Simulation summary

G₀W₀@r²SCAN + r²SCAN relaxation energies predicts that As_{Se} in ordered Mg₀.₂₅Zn₀.₇₅Se in P4̄3m (alloy with ordered site occupancies) (remark: a charge may not be stable; the host's gap may be too narrow; not converged with the cell's size; not checked against measurements) has an ε(2+/+) − Ev of 0.10 eV and an ε(+/0) − Ev of 0.63 eV.
r2SCAN meta-GGA predicts that the (Feᵢ–Ge_{Si}) defect complex in Si-I (total spin moment of 3 μB in the +1 charge state and 2 μB in the 0 charge state) (remark: the pair isn't bound at some charges; this method missed its lab check) has an ε(+/0) − Ev of 0.17 eV and an Ec − ε(+/0) of 0.60 eV.
r²SCAN with HSE06 band edges predicts that Pᵢ in ordered Sc₀.₁₂₅Al₀.₈₇₅N in Cm (alloy with ordered site occupancies) (remark: a lower state may be missing; an unsure finite-size correction; the host's gap may be too narrow) has an ε(3+/0) − Ev of 2.38 eV and an Ec − ε(3+/0) of 2.96 eV.
r²SCAN with HSE06 band edges gives Ni on Al's site in InAl3P4 in P-43m (an ordered alloy) (remark: less sure for a partly filled d or f shell; a charge may not be stable; the host's gap may be too narrow; this method missed its lab check) an ε(2+/+) − Ev of 0.09 eV, an Ec − ε(2+/+) of 2.31 eV, an ε(+/0) − Ev of 0.25 eV and an Ec − ε(+/0) of 2.15 eV.
HSE06 hybrid DFT predicts that Sc_{Be} in alpha-BeO (remark: less sure for a partly filled d or f shell; the host's gap may be too narrow; this method missed its lab check) has an ε(+/0) − Ev of 6.80 eV and an Ec − ε(+/0) of 2.77 eV.
dielectric-dependent range-separated hybrid r²SCAN gives Nb substituting for Mo adjacent to V_S in free-standing monolayer 2H-MoS₂ (remark: a charge is only barely stable; such values missed their lab check) an ε(+/0) − Ev of 0.12 eV, an Ec − ε(+/0) of 2.64 eV and a charge-state transition energy E(+1/0) on the absolute vacuum scale of -6.54 eV.
DD-RSH-CAM gives Ba_{Zr} in ordered Hf₀.₅Zr₀.₅O₂ in P1̄ (alloy with ordered site occupancies) an ε(4+/0) − Ev of 1.60 eV, an Ec − ε(4+/0) of 4.92 eV, an ε(0/2−) − Ev of 2.36 eV and an Ec − ε(0/2−) of 4.16 eV.
r²SCAN with HSE06 band edges gives Ru on Si's site in ZrSiO4 in I41/amd (remark: less sure for a partly filled d or f shell; an unsure finite-size correction; the carriers may be the host's own; a charge may not be stable; the host's gap may be too narrow) an ε(3−/4−) − Ev of 6.12 eV and an Ec − ε(3−/4−) of 0.33 eV.
HSE06 hybrid DFT predicts that the (Hᵢ–Ti_{Si}) defect complex in beta-Si₃N₄ in P6₃/m (total spin moment of 0 μB in the -1 charge state and 1 μB in the -2 charge state) has an ε(−/2−) − Ev of 4.56 eV and an Ec − ε(−/2−) of 1.21 eV.
r²SCAN+rVV10 with HSE06 band edges predicts that Taᵢ in ordered AlSb₀.₇₅As₀.₂₅ in P4̄3m (alloy with ordered site occupancies) (remark: a lower state may be missing; spin-orbit coupling matters here, and is left out; less sure for a partly filled d or f shell) has an ε(2+/+) − Ev of 0.83 eV, an Ec − ε(2+/+) of 0.60 eV, an ε(+/0) − Ev of 1.20 eV and an Ec − ε(+/0) of 0.22 eV.
DD-r²SCAN gives the (Si_{Al}–N_{O}) defect complex in theta-Al₂O₃ in C2/m (ground-state structure at each charge state q) (remark: its two charges lie on unlike sites or axes; not checked against measurements) an ε(+/0) − Ev of 2.90 eV, a linear pressure coefficient of ε(+1/0) − E_VBM of -6 meV/GPa and a linear pressure coefficient of E_CBM − ε(+1/0) of 51 meV/GPa.
r2SCAN meta-GGA predicts that the (Va_{C}–N_{C}) defect complex in diamond (C) (total spin moment of 1 μB in the 0 charge state and 2 μB in the -1 charge state) (remark: may be a broken-symmetry spin state; this method missed its lab check) has an ε(0/−) − Ev of 2.13 eV and an Ec − ε(0/−) of 2.23 eV.
DD-RSH-CAM gives Cd_{Ge} in α-quartz GeO₂ (remark: not converged with the cell's size; the carriers may be the host's own; a charge may not be stable; the host's gap may be too wide) an ε(4+/3+) − Ev of 1.77 eV and an Ec − ε(4+/3+) of 6.60 eV.
dielectric-dependent range-separated hybrid r²SCAN predicts that a single Cl adatom on a free-standing WSe₂ (2H) monolayer at 2% biaxial compression (remark: such values missed their lab check) has an ε(0/−) − Ev of 1.00 eV, an Ec − ε(0/−) of 1.67 eV and a charge-state transition energy E(0/-1) on the absolute vacuum scale of -4.70 eV.
HSE06 hybrid DFT predicts that the (Mg_{Al}–Li_{Al}) defect complex in wurtzite AlN in P6₃mc (ground-state structure at each charge state q) (remark: the pair may not be bound; not checked against measurements) has an ε(−/2−) − Ev of 1.59 eV, a linear pressure coefficient of ε(-1/-2) − E_VBM of -2 meV/GPa and a linear pressure coefficient of E_CBM − ε(-1/-2) of 46 meV/GPa.
r²SCAN with HSE06 band edges predicts that Ptᵢ in cubic CaF₂ (remark: a lower state may be missing; the guest may have taken a host atom's site; spin-orbit coupling matters here, and is left out; less sure for a partly filled d or f shell; an unsure finite-size correction; the host's gap may be too narrow) has an ε(3+/2+) − Ev of 2.06 eV and an Ec − ε(3+/2+) of 7.38 eV.
r2SCAN meta-GGA predicts that Co_{Ti} in rutile TiO₂ (total spin moment of 2 μB in the +1 charge state and 1 μB in the 0 charge state) (remark: one charge is never the lowest (negative U); the same atoms are lower as another defect; one charge would lose its carrier to a band; depends on the cell's size; the host itself traps this carrier about as well; this method missed its lab check) has an ε(+/0) − Ev of -0.05 eV and an Ec − ε(+/0) of 2.27 eV.
HISS predicts that Sb_{Zn} in B4 ZnO (spin-polarized, total moment 0 μB at charge state +3 and 1 μB at charge state +2, not the lowest-energy structure but a metastable one at charge state +2) (remark: one charge is never the lowest (negative U); this method missed its lab check) has an ε(3+/2+) − Ev of 2.53 eV and an Ec − ε(3+/2+) of 0.93 eV.
r²SCAN with HSE06 band edges predicts that Moᵢ in ordered Mg₀.₅Zn₀.₅O in Pmc2₁ (alloy with ordered site occupancies) (remark: a lower state may be missing; the guest may have taken a host atom's site; less sure for a partly filled d or f shell; an unsure finite-size correction; a charge may not be stable; the host's gap may be too narrow) has an ε(4+/3+) − Ev of 1.87 eV and an Ec − ε(4+/3+) of 2.00 eV.
HSE06 hybrid DFT gives the (As_{Si}–Al_{Si}) defect complex in alpha-quartz SiO₂ (total spin moment of 1 μB in the -1 charge state and 0 μB in the -2 charge state) (remark: one charge is never the lowest (negative U); the pair isn't bound at some charges) an ε(−/2−) − Ev of 5.41 eV and an Ec − ε(−/2−) of 2.41 eV.
DD-RSH-CAM gives Se on Sb's site in AlSb in F-43m (remark: spin-orbit coupling matters here, and is left out; this method missed its lab check) an ε(+/0) − Ev of 1.55 eV and an Ec − ε(+/0) of 0.24 eV. In the lab, AlSb (F-43m) shows a defect level below the conduction band of 160 meV (for Se, donor, thermal activation energy, Hall data).
DD-RSH-CAM gives Ca_{Ti} in rhombohedral TiBaO₃ in R3m an ε(0/2−) − Ev of 1.55 eV and an Ec − ε(0/2−) of 3.64 eV.
DD-RSH-CAM gives Hf_{Ga} in ordered Ga₀.₅Al₀.₅Sb in P4̄m2 (alloy with ordered site occupancies) (remark: spin-orbit coupling matters here, and is left out; less sure for a partly filled d or f shell; this method missed its lab check) an ε(+/0) − Ev of 0.80 eV and an Ec − ε(+/0) of 0.36 eV.
r²SCAN with HSE06 band edges gives K_{Li} in trigonal NbLiO₃ (remark: the carriers may be the host's own; a charge may not be stable; the host's gap is unsure; the carriers probably lie mostly on the host's atoms) an ε(4+/0) − Ev of 1.19 eV and an Ec − ε(4+/0) of 3.84 eV.
r2SCAN meta-GGA gives S on As's site next to Sn on Ga's site in zinc-blende GaAs in F-43m (in its lowest form at each charge) (remark: the pair may not be bound) an ε(2+/0) − Ev of 0.64 eV, a linear pressure coefficient of ε(+2/0) − E_VBM of -2 meV/GPa and a linear pressure coefficient of E_CBM − ε(+2/0) of 113 meV/GPa.
DD-RSH-CAM predicts that Pd replacing Dy in Dy₂O₃ in Ia3̄ (site 8a, first coordination shell 6 × O, average site–O distance 2.28 Å) (remark: less sure for a partly filled d or f shell; a charge may not be stable; the host's gap may be too wide) has an ε(+/0) − Ev of 2.95 eV, an Ec − ε(+/0) of 3.78 eV, an ε(0/−) − Ev of 3.08 eV and an Ec − ε(0/−) of 3.65 eV.
DD-r²SCAN predicts that Si on In's site next to a vacancy of In in CuAu-I ordered InGaAs2 in P-4m2 (an ordered alloy, in its lowest form at each charge) (remark: not checked against measurements) has an ε(−/2−) − Ev of 0.48 eV, a linear pressure coefficient of ε(-1/-2) − E_VBM of 7 meV/GPa and a linear pressure coefficient of E_CBM − ε(-1/-2) of 92 meV/GPa.
DD-RSH-CAM predicts that Se_{O} in ferroelectric TaLiO₃ in R3c has an ε(4+/2+) − Ev of 3.19 eV, an Ec − ε(4+/2+) of 3.35 eV, an ε(2+/0) − Ev of 3.73 eV and an Ec − ε(2+/0) of 2.81 eV.
dielectric-dependent range-separated hybrid r²SCAN gives Zn on B's site beside an adatom of H in free-standing monolayer h-BN (remark: such values missed their lab check) an ε(+/0) − Ev of 0.57 eV, a charge-state transition energy E(+1/0) on the absolute vacuum scale of -7.27 eV, an ε(0/−) − Ev of 5.42 eV, a charge-state transition energy E(0/-1) on the absolute vacuum scale of -2.43 eV, an ε(−/2−) − Ev of 7.45 eV and a charge-state transition energy E(-1/-2) on the absolute vacuum scale of -0.39 eV.
r2SCAN meta-GGA gives Ni_{Zn} in zinc blende ZnTe (ground-state structure at each charge state q) (remark: not checked against measurements) an ε(0/−) − Ev of 0.89 eV, a linear pressure coefficient of ε(0/-1) − E_VBM of -26 meV/GPa and a linear pressure coefficient of E_CBM − ε(0/-1) of 127 meV/GPa.
r2SCAN meta-GGA predicts that an extra Be atom in fluorosilicate glass (SiOF) with 7% F (mean over cells' lowest sites) (remark: not checked against measurements; the glass is a bond-switching model) has an ε(2+/0) − Ev of 2.87 eV.
r2SCAN meta-GGA predicts that Ba on Zr's site in monoclinic ZrO2 in P21/c (net spin 2 μB at charge +2 and 1 μB at charge +1) (remark: the same atoms are lower as another defect; one charge would lose its carrier to a band; the host itself traps this carrier about as well; this method missed its lab check) has an ε(2+/+) − Ev of -0.07 eV and an Ec − ε(2+/+) of 4.22 eV.